Simulation summary

compound; symmetry; case; functional; theoretical lowest direct band-gap energy E_dir [eV]
rhombohedral ordered MoS₀.₅SeTe₀.₅; No. 160; biaxial ε∥ = +2.4%, (0001) plane; HSE06+D3(BJ); 0.731